DFT results

Formula, Symmetry, Method, Theoretical bandgap energy [eV]
Nb3PdS6, R-3, HSE06, 0.00
CuSn4, P4/nbm, HSEsol+SOC, 0.00